Computed values

* 4H-SiC (P6$_3$mc), substitutional gallium impurity at the silicon site next to an interstitial fluorine atom, 4H polytype, charge 0, Cs symmetry: HSE06 at r2SCAN's lattice F–C bond length at the defect 1.443 angstrom